First-principles data

Crystal & Symmetry & Case & Functional & Quantum efficiency under 980 nm illumination [%] & Bandwidth-efficiency product [GHz] \\
\hline
IrSbSe & Pmn2$_1$ & wavelength: 980, thickness: 1000, diameter: 20, bias: 1, gap: HSE06, bands: hse06 & a photodiode's simulation (drift-diffusion, with HSE06's gap and carriers and r²SCAN's spectrum) & 0.00 & 0.00 \\